[hybrid DFT (HSE06)] amorphous Ge35Sb7Te58 (remark: a learned potential made the glass): calculated Eg excluding tail states = 1.079 eV
[hybrid DFT (HSE06)] amorphous Ge21Se79 (remark: a learned potential made the glass): calculated Eg excluding tail states = 2.394 eV